Computed values

| Crystal | Symmetry | System | Theory | Remark | Result | experiment |
|---|---|---|---|---|---|---|
| SrCu₂O₃ | Cmmm, no. 65 | at 1.5 GPa | DFT-PBEsol | - | D(E) averaged from about 0.2 eV below to about 0.2 eV above EF 0.306 states/eV per atom | - |
| tin dioxide | Fd3̄m, no. 227 | - | DFT (LDA) | - | ΔHf -1.44 eV atom⁻¹ | SnO2 (rutile, P42/mnm): formation enthalpy = -138.8 kcal/mol |
| W₂Mo₂S₇Se | P3m1, no. 156 | +2% biaxial strain in the (0001) plane, other dimensions held | DFT-PBEsol | doubtful: the gap is so narrow that the bands may be inverted | CBM effective mass 0.58 m_0 | - |
| PbB₂GeO₆ | R3̄, no. 148 | -1% biaxial strain in the (0001) plane | CHGNet 0.3.0 (machine-learned potential) | - | atomic volume 11.5 Å³/atom | - |